* (110)-oriented BaBiBO4 surface (#12), 9.5 Å slab: r2SCAN electron affinity (EA) 2.56 eV
* (10-11)-oriented hexagonal La2O3 surface (#164), 11.8 Å slab: PBEsol electron affinity (EA) 1.09 eV; vs measured: La2O3 (P-3m1): electron affinity = 1.9 eV
* (001)-oriented MgB2C2 surface (#58), 6.9 Å slab: HSE06 electron affinity (EA) 3.43 eV
* AuCuGa2O4 (P-6m2), (11-20) surface, 4.5 Å film: r2SCAN+D4 electron affinity (EA) 4.15 eV
* (100)-oriented InAl4P5 surface (#82), 8.8 Å slab: AM05 electron affinity (EA) 4.89 eV
* (101)-oriented tetragonal TlS surface (#140), 5.1 Å slab: r2SCAN electron affinity (EA) 3.44 eV
* (010)-oriented SrS2 surface (#15), 6.7 Å slab: r2SCAN electron affinity (EA) 2.61 eV
* (110)-oriented SrGeF6 surface (#225), 8.9 Å slab: r2SCAN electron affinity (EA) 2.57 eV
* (11-20)-oriented HgZn2S2Se surface (#160), 3.9 Å slab: PBEsol electron affinity (EA) 3.71 eV
* (100)-oriented InAl4PSb4 surface (#82), 9.6 Å slab: HSE06 electron affinity (EA) 4.29 eV
* GaSe, atomically thin sheet: WC electron affinity (EA) 3.67 eV
* TiSnS3Se, neutral tin-on-titanium antisite defect (SnTi) (next to 4 S and 2 Se) in a sheet, 36-atom simulation cell: r2SCAN (remark: doubtful) electron affinity (EA) 5.64 eV
* (11-20)-oriented SrAs surface (#187), 9.6 Å slab: r2SCAN electron affinity (EA) 2.24 eV
* AsP3 (#8), atomically thin sheet, 3 monolayers: r2SCAN+D3(BJ) (remark: doubtful) electron affinity (EA) 4.90 eV
* KHO (P21/c), (010) surface, 7.9 Å film: HSEsol electron affinity (EA) 0.77 eV
* In8Te2Se3S3, atomically thin sheet: r2SCAN+rVV10 (remark: doubtful) electron affinity (EA) 4.10 eV
* CuBiSeTe (#166), atomically thin sheet, 2 monolayers: TM electron affinity (EA) 4.58 eV
* (100)-oriented AgCd2AlS4 surface (#121), 5.7 Å slab: r2SCAN electron affinity (EA) 4.51 eV
* SrLaAgSe3 (P21/m), (100) surface, 7.6 Å film: HSE06 electron affinity (EA) 3.30 eV
* (001)-oriented CsHg2GaTe4 surface (#23), 4.7 Å slab: r2SCAN electron affinity (EA) 3.04 eV
* (100)-oriented SrTiN2 surface (#129), 9.6 Å slab: HSE12+SOC electron affinity (EA) 1.25 eV
* Pt4S2Se3Te3 (#8), atomically thin sheet, 1-layer: N12 (remark: doubtful) electron affinity (EA) 3.79 eV
* SnHgSe2 (#160), atomically thin sheet, 2 monolayers: HSE06 (remark: doubtful) electron affinity (EA) 4.16 eV
* (11-20)-oriented Sr2CN2F2 surface (#164), 4.0 Å slab: HSE06 electron affinity (EA) 1.20 eV
* (101)-oriented RbAuS2 surface (#127), 14.5 Å slab: r2SCAN+SOC electron affinity (EA) 3.25 eV
* BaO6Cl2 (Fdd2), (010) surface, 13.3 Å film: r2SCAN+rVV10 electron affinity (EA) 1.51 eV
* Pt2Se3Te (P2/m), sheet, 1 layer: r2SCAN electron affinity (EA) 4.77 eV
* (100)-oriented Mg2Cd3Te5 surface (#44), 9.2 Å slab: TPSS electron affinity (EA) 3.51 eV
* RbScO2 (I-42d), (110) surface, 6.3 Å film: r2SCAN+D3(BJ) electron affinity (EA) 1.35 eV
* HfSHBr (#160), atomically thin sheet, 2 monolayers: rev-vdW-DF2 (remark: doubtful) electron affinity (EA) 5.96 eV
* (001)-oriented CsAlSe2 surface (#15), 11.1 Å slab: MVS electron affinity (EA) 1.83 eV
* (110)-oriented Sr2Mn2SnO8 surface (#12), 10.4 Å slab: HISS electron affinity (EA) 3.09 eV